Calculated properties

According to optB88-vdW//rev-vdW-DF2, Ir(cod)* + O* ⟶ Ir* + cyclo[CH(O)CH2CH2CHCHCH2CH2CH]* over iridium(100) (cod: 1,5-cyclooctadiene) (remark: the same calculation in rev-vdW-DF2 missed its lab check; only an estimate, as no saddle converged) has a barrier height from the separately adsorbed reactants of 2.48 eV.